First-principles data

Compound; Case; Theory; Remark; Log10 of the net rate per site in s⁻¹, ignoring competing reactions (150 °C); Log10 of the net rate per site in s⁻¹, ignoring competing reactions (250 °C); Log10 of the net rate per site in s⁻¹, ignoring competing reactions (350 °C)
a-SiO2 (4.1 OH/nm²); "reaction O-H* + Hf(MeCp)2Me2 → O-Hf(MeCp)2Me* + CH4 (Hf(MeCp)2Me2 = dimethylbis(methylcyclopentadienyl)hafnium) at a full inhibitor layer of bis(dimethylamino)dimethylsilane (bound by SiMe2(NMe2)2 + H* → SiC4H12N* + C2H7N; 2.1 per nm²), 1.45 nm² cell, gas at 10 Pa"; transition-state theory on optB88-vdW//r²SCAN+rVV10; "not checked against measurements; one patch of a glass that a learned potential made; the slab has a lower form; with estimated vibrations"; -9.6; -8.3; -7.5